Calculated properties

barium manganese arsenide (I4/mmm, no. 139)
functional: Boltzmann equation in r2SCAN
remark: without scattering by spins
ratio of the best direction's lattice thermal conductivity to the worst's at 300 K by the Boltzmann equation in r2SCAN: 1.86
lattice thermal conductivity in its worst direction at 300 K by the Boltzmann equation in r2SCAN: 2.59 W/(m K)
mean lattice thermal conductivity at 300 K by the Boltzmann equation in r2SCAN: 4.07 W/(m K)

Al₂SiSe (I4̄2d, no. 122)
functional: Boltzmann equation in r2SCAN
ratio of the best direction's lattice thermal conductivity to the worst's at 300 K by the Boltzmann equation in r2SCAN: 1.06
lattice thermal conductivity in its worst direction at 300 K by the Boltzmann equation in r2SCAN: 17.46 W/(m K)
mean width of the phonons, as a share of their frequency, in r2SCAN at 300 K: 0.8 %
mean lattice thermal conductivity at 300 K by the Boltzmann equation in r2SCAN: 18.15 W/(m K)